Crystal & Space group & Functional & V orbital moment for magnetization along the a axis [Bohr magnetons] \\
\hline
Hf$_2$VZn & P4/mmm & r2SCAN + spin-orbit coupling & -0.111 \\